Computed values

Formula & Case & Method & Shortest Mo–Mo bond [Å] & Length of the longest molybdenum–molybdenum bond [Å] & Mo(surface)-N(adsorbate) bond distance [Å] \\
\hline
pristine Mo(110) & surface Mo atom (bonded to 10 Mo, and to N of the adsorbate; 0.1 Å above the adsorbate-free surface's top heavy atom) beside intact adsorbed HNMe2, areal coverage of 0.89 per square nanometer & r²SCAN+rVV10 & 2.72 & 3.17 & 2.32 \\